Computed values

formula; symmetry; case; functional; remark; result
vanadium(III) nitride; P-6m2, no. 187; substitutional cobalt impurity at the nitrogen site; PBEsol on r2SCAN geometries; not checked against measurements; solution energy (against bulk Co and N2) 7.63 eV
the aqueous conversion of [Zn(C2H3N4)(H2O)5]⁺ (octahedral, singlet, ligand bound by 1 ring N) to [Zn(C2H4N4)(OH)(H2O)2]⁺ (tetrahedral, singlet, ligand bound by 1 ring N, protonated at ring N); -; "balanced by liquid water; ligand, in any protonation state: 3-amino-1,2,4-triazole"; LC-ωPBE-D3(BJ)/SMD//B3LYP-D4 with no outer waters; not checked against measurements; standard Gibbs energy change at 25 °C -29.9 kJ/mol
reaction in which H3PO4 cleaves the Nb–N bond of NbO(OH)2-NHNbO(OH)2, a model fragment of an oxidised niobium nitride surface, in an aqueous medium; -; microsolvated by 3 extra waters, 1 mol/L etchant, metal binds the entering ligand first; r2SCAN-D4/SMD//B3LYP-D4; "this method missed its lab check; the change with temperature is unreliable; another path, with a much lower barrier, may be taken instead; the metal has fewer neighbors than in many solids, so may react far more easily than its film; the metal may hold too few waters; ωB97M-V's barriers on metals are below measured ones; forms with a further bridge, which can be much lower, were left out"; "log10 of the Eyring rate per bond in s⁻¹ (80 °C, 1 mol/L of etchant) 9.5; log10 of the Eyring rate per bond in s⁻¹ (160 °C, 1 mol/L of etchant) 10.1"
amorphous InGaZnO4 quenched at 3 K/ps; -; "O atom (bonded to 1 In and 2 Ga; to 1 In, 1 Ga and 2 Zn without the defect; 2.53 Å from the defect) at interstitial H (charge -1; as a hydroxyl; nearest metals Ga at 2.4 Å, In at 2.4 Å, Zn at 2.4 Å, In at 2.7 Å and Ga at 3.4 Å)"; HSE06 on r2SCAN geometries; "such values missed their lab check; a learned potential made the glass; metals trap two of the electrons, and in HSE06 such forms are almost never as stable as charge +1; includes a lasting rearrangement of the glass"; quadrupole coupling C_Q of ¹⁷O 5.44 MHz
Σ41 (443)[1-10] symmetric tilt grain boundary in fcc Al; -; -; r2SCAN; not checked against measurements; work of separation 1.49 J/m²
free pair of neutral sulfur and ruthenium atoms; -; lowest-energy spin-unrestricted solution found; scalar-relativistic r2SCAN; -; "expectation value of S² (0.25 Å apart) 2.18; expectation value of S² (0.3 Å apart) 2.46; expectation value of S² (0.35 Å apart) 2.03; expectation value of S² (0.4 Å apart) 2.03; expectation value of S² (0.45 Å apart) 2.03; expectation value of S² (0.5 Å apart) 2.01"
rock salt AlN with Ca on 4.17% of the cation sites and Ti on 4.17% of the cation sites; -; stress-free, one quasi-random Al44Ca2Ti2N48 cell; LDA; not checked against measurements; lattice constant a 4.059 Å
Ge(100)-(2×1), with one H on each dimer atom; -; reaction PH3 → PH2* + H*, 1.28 nm² cell, gas at 10 Pa; transition-state theory on r2SCAN+rVV10; "this method missed its lab check on sticking probabilities; the product can fall back, so it assumes a further step that takes 1 s"; "log10 of the net rate per site in s⁻¹, ignoring competing reactions (150 °C) -12.6; log10 of the net rate per site in s⁻¹, ignoring competing reactions (250 °C) -10.5; log10 of the net rate per site in s⁻¹, ignoring competing reactions (350 °C) -10.5; log10 of the net rate per site in s⁻¹, ignoring competing reactions (450 °C) -10.6"
alpha-quartz silicon(IV) oxide; P3_221, no. 154; defect pair of a substitutional zirconium impurity at the silicon site and a native oxygen interstitial, charge +2, spin 1, about C1 symmetry, nucleus: Si with 4 O at 1.56 to 1.91 Å, 2.76 Å from the atom with the most spin; DD-PBE0 on HSE06 geometries; the isotropic part lacks core polarization; "isotropic ²⁹Si hyperfine coupling a -9.04 MHz; axial ²⁹Si hyperfine coupling b (A∥ = a + 2b) -2.67 MHz"
ML MoS2; -; one impact of a neutral 5 eV Cl atom, incident along the normal, on a line that passes 1.44 Å from S at the top and 1.89 Å from S at the top, slab at 0 K; r2SCAN molecular dynamics; one trajectory, not a mean; "greatest depth of the Cl (below the host's highest atom, negative above it) -1.01 Å; closest approach of the projectile to any Mo atom 2.99 Å; closest approach of the projectile to any S atom 1.79 Å; greatest recoil energy of any of the slab's S atoms 0.87 eV; greatest recoil energy of any of the slab's Mo atoms 0.54 eV"
gas-phase reaction Ba(dmap)2 + H2O → Ba(OH)(dmap) + Hdmap; -; dmap: 1-dimethylamino-2-propoxo; PBE0-D3(BJ); not checked against measurements; "reaction enthalpy at 298 K 40.2 kJ/mol; reaction entropy at 298 K and 1 bar 63 J/(mol K)"
bare, unpassivated (110) RuAl; -; "C atom (in C8H12Pt; bonded to 3 H and Pt) of reacted Pt(MeCp)Me3 (split into C8H12Pt (on Al and Ru), CH3 (on Al and Ru) and H (on Ru)), θ = 1.00 nm⁻²"; r2SCAN ΔSCF on r2SCAN+rVV10 geometries; "not checked against measurements; other products may be lower"; "core-level C 1s binding-energy shift (relative to C bonded to 3 H and Pt in gaseous Pt(MeCp)Me3, after adding the adsorbate-free surface's work function) -1.20 eV; initial-state part of the C 1s shift (relative to C bonded to 3 H and Pt in gaseous Pt(MeCp)Me3, after adding the adsorbate-free surface's work function) 0.78 eV; final-state (screening) part of the C 1s shift (relative to C bonded to 3 H and Pt in gaseous Pt(MeCp)Me3, after adding the adsorbate-free surface's work function) -1.98 eV"
molybdenum cluster (n = 5) on a monolayer WS2 support; -; lowest-energy non-flat-lying structure; r2SCAN+rVV10; -; "shortest Mo-Mo distance within the cluster 2.25 Å; shortest distance to a surface S atom 2.28 Å; net Bader charge on the cluster 1.57 e; net Hirshfeld spin moment on the cluster 0.1 μB; adhesion energy against the free cluster frozen in this shape (positive if bound) 4.75 eV"
Ta; Im-3m; Mn on Ta's site at the top of the slip by 1/2[1-11] on (110); PBEsol on r2SCAN geometries; "not checked against measurements; this method finds another magnetic state"; segregation energy (on the site nearest the fault plane, negative if bound) 0.028 eV
amorphous In-Ga oxide (In:Ga = 1:2); -; In atom (bonded to 4 O at 2.02 to 2.13 Å), defect-free, quenched sample 1; HSE06 on r2SCAN geometries; "such values missed their lab check, which had only other elements; a learned potential made the glass; the sign means little, as η is near 1"; quadrupole coupling C_Q of ¹¹⁵In 275 MHz
gaseous AlH(OEt)⁻; -; anion of: ethoxohydridoaluminium; ωB97M-V//ωB97X-D3(BJ); -; ground-state spin multiplicity 1
formation of H2O and P(O)(OH)2(OGeH2GeH3) from H3PO4 and GeH2(OH)(GeH3) in aqueous solution; -; un-ionized molecules at 1 M in pure water, without explicit solvation; r2SCAN-D4/SMD//B3LYP-D4; checked against only a few measurements; Gibbs energy of reaction at 25 °C -10.6 kJ/mol
bare W(110) slab; -; "surface W atom (bonded to 10 W, and to Cl of the adsorbate; level with the adsorbate-free surface's top heavy atom; one of 6 alike) beside reacted Cl2 (split into 2 × Cl (on W)), θ = 0.88 nm⁻²"; r2SCAN ΔSCF on r2SCAN+rVV10 geometries; "its lab check passed, but had no case like this; other products may be lower"; "core-level W 4f7/2 binding energy (from the Fermi level, calibrated to one measured line) 31.26 eV; core-level W 4f7/2 binding-energy shift (relative to the substrate's own line) -0.13 eV; initial-state part of the W 4f7/2 shift (relative to the substrate's own line) 0.06 eV; final-state (screening) part of the W 4f7/2 shift (relative to the substrate's own line) -0.19 eV"
free pair of neutral tin and iridium atoms; -; state: lowest found, energy reference: free atoms; scalar-relativistic Hartree-Fock; "not checked against measurements; lacks spin-orbit coupling, which matters here"; "interaction energy (1.8 Å apart) 9.189 eV; interaction energy (2 Å apart) 2.707 eV; interaction energy (2.2 Å apart) 0.170 eV"
diamond cubic elemental silicon; Fd-3m, no. 227; defect pair of a substitutional carbon dopant and a substitutional platinum dopant, charge -1, spin 1/2, about Cs symmetry, nucleus: Si with 4 Si at 2.35 to 2.37 Å, 3.8 Å from the atom with the most spin, mean of 2 alike; r2SCAN on HSE06 geometries; -; net spin on the atom (in its Voronoi cell) 0.036 electrons
(0001) surface of graphite; -; one impact of a neutral 30 eV Ar atom, arriving at 90° to the surface plane, directed at a point 0.1 Å from the center of the broadest gap among the uppermost atoms, line of approach 1.32 and 1.36 Å from two top carbon atoms, target at 0 K, depths beneath the host's outermost atom, negative toward the vacuum; r2SCAN molecular dynamics; one trajectory, not a mean; "kinetic energy of the projectile (at 64.2 fs) 2.61 eV; kinetic energy of the projectile (at 82.4 fs) 3.07 eV; kinetic energy of the projectile (at 98 fs) 3.21 eV"
unsupported (011) nanosheet comprising 8 cationic layers of orthorhombic Pca21-Hf0.5Zr0.5O2; -; polarization along the c axis, alternating Hf/Zr layers, coverage of 5 H2O per 37 Å² on each surface; r2SCAN+rVV10; not checked against measurements; "mean bond length in cation layer 1 (counted from the polarization's positive face) 2.125 Å; mean bond length in cation layer 2 (counted from the polarization's positive face) 2.139 Å; mean bond length in cation layer 3 (counted from the polarization's positive face) 2.127 Å; mean bond length in cation layer 4 (counted from the polarization's positive face) 2.129 Å; mean bond length in cation layer 5 (counted from the polarization's positive face) 2.121 Å; mean bond length in cation layer 6 (counted from the polarization's positive face) 2.132 Å"
tetragonal PbTiO3(001) film (space group P4mm) between two short-circuited SrO-terminated SrRuO3(001) electrodes; -; t_FE = 17 cation layers, TiO2-terminated, film strain ε_xx = ε_yy = -2%, cubic perovskite SrRuO3 strained to the FE lattice, sharp interfaces, single domain; PBEsol on r2SCAN+rVV10 geometries; "the same calculation in r2SCAN+rVV10 missed its lab check; sensitive to spin; carriers spilled into the film in r2SCAN+rVV10, so barriers and fields reflect a pinned band edge, not the interface; includes any change in the interface's bonding"; change in the electron barrier on polarization switching (pointing away from the electrode minus toward it) 1.91 eV
gas-phase reaction AlMe2(NHEt) → AlMe2 + NHEt; -; -; ωB97M-V//PBE0-D3(BJ); not checked against measurements; "bond dissociation enthalpy at 298 K 432.7 kJ/mol; Gibbs energy of reaction at 298 K and 1 bar 382 kJ/mol; Gibbs energy of reaction at 500 K and 1 bar 346 kJ/mol; Gibbs energy of reaction at 700 K and 1 bar 310 kJ/mol"
SiMe4 adsorbed on bare monoclinic HfO2(-111); -; adsorbed as the whole molecule, 0.76 per square nanometre; r2SCAN+rVV10; -; "deformation energy of the surface 0.08 eV; deformation energy of the adsorbate 0.07 eV; interaction energy of the deformed adsorbate and surface -0.85 eV; nonlocal dispersion term of the adsorption energy -0.40 eV"
amorphous oxide with a metal composition of In:Ga:Zn = 3:1:1; -; "O atom (of a hydroxyl; neighbours Zn at 2.12 Å (which has 4 O), In at 2.22 Å (6 O), In at 2.23 Å (5 O); H at 0.975 Å; 0.97 Å from the defect) at interstitial H (charge +1; as a hydroxyl; nearest metals In at 2.5 Å, Zn at 2.6 Å, In at 2.8 Å, In at 2.8 Å and Zn at 2.8 Å), convolved with a 1 eV broadening function, energies calibrated on the observed peak of ZnO"; r2SCAN with a full core hole; "such values missed their lab check; a learned potential made the glass; includes a lasting rearrangement of the glass"; "onset of the O K-edge absorption (where the cross-section reaches 0.25 Mb) 533.23 eV; centroid of the O K-edge absorption (over 528 to 548 eV) 539.57 eV; peak energy of the O K-edge absorption (1st of 3 peaks) 535.5 eV; peak energy of the O K-edge absorption (2nd of 3 peaks) 539.5 eV; peak energy of the O K-edge absorption (3rd of 3 peaks) 541.3 eV"
gaseous LuMe3; -; name: trimethyllutetium; ωB97M-V//ωB97X-D3(BJ); -; "Lu 6s share of the extra electron's orbital in the relaxed anion 35 %; Lu 5d share of the extra electron's orbital in the relaxed anion 15 %; C 2p share of the extra electron's orbital in the relaxed anion 7 %; C 2s share of the extra electron's orbital in the relaxed anion 4 %; share of the extra electron's orbital in the relaxed anion that lies outside the free atoms' occupied shells 39 %; root-mean-square radius of the extra electron's orbital in the relaxed anion 2.8 Å"
free pair of neutral molybdenum and silver atoms; -; energies in the center-of-mass system, collision at zero impact parameter, lowest state found; scalar-relativistic LDA; not checked against measurements; "distance of closest approach (at 1000 eV) 0.691 Å; distance of closest approach (at 3000 eV) 0.4905 Å"
aqueous-phase [Zn(C3H4N2)(OH)(H2O)3]+; -; "trigonal bipyramidal, singlet, ligand bound by 1 ring N, protonated at ring N; ligand, in any protonation state: imidazole"; B3LYP-D4/C-PCM with 12 explicit outer waters; -; "mean bond length from Zn to the ligand's ring N 2.026 Å; mean bond length from Zn to hydroxide 1.954 Å; mean bond length from Zn to water 2.179 Å; number of hydrogen bonds donated to the outer waters 7; number of hydrogen bonds accepted from the outer waters 3"
O atom loss from gas-phase Nb(O)H3⁻ to give NbH3⁻; -; -; ωB97M-V//ωB97X-D3(BJ); "not checked against measurements; unsure, as CCSD(T) disagrees"; dissociation energy at 0 K 8.07 eV
dissociation of MoH(CO)3⁻ into Mo(CO)3 and H⁻ in the gas phase; -; -; ωB97M-V//ωB97X-D3(BJ); "not checked against measurements; unsure, as CCSD(T) disagrees"; dissociation energy at 0 K 3.87 eV
gas-phase reaction TaCl5(PMe3) → TaCl5 + PMe3; -; -; CCSD(T)//PBE0-D3(BJ); not checked against measurements; bond dissociation enthalpy at 298 K 133.1 kJ/mol